Computed values

Crystal  Space group  Theory  Remark  Energy of formation [eV per atom]
tetragonal CaAg2SiO4  No. 121  PBEsol  -  -1.84
Cd5PbS6  Cm  PET-OMat-S (machine-learned potential)  -  -0.58
CoPd3Ge2Si2  Pm  PBEsol  -  -0.53
FeIr3Ni2Si3  P3m1  PBEsol  -  -0.27
tetragonal Au2YBaO5  No. 123  PBEsol  doubtful: it includes the strain energy of another functional's geometry  -1.44
trigonal Zn3HgS3Se  No. 156  SCAN  doubtful: it includes the strain energy of another functional's geometry  -0.71
Sn5C4Ge  R3m  LDA  -  0.79
cubic SnZrSrCaO6  No. 216  SevenNet-0 (machine-learned potential)  -  -2.69